Simulation summary

r²SCAN predicts that the (110) face of AlN (aluminum nitride) (space group F-43m) (13.9-Å-thick slab) has an ionization energy of 5.78 eV. When AlN (P63mc) is measured, the ionisation energy is 9.5 eV (air-exposed epitaxial film, unchanged after sputter and anneal, synchrotron ARUPS).

GGA-PBEsol predicts that ordered Sn0.5Ge0.5O2 (100) (space group Cmmm) (9.7-Å-thick slab) has an ionization energy of 7.77 eV.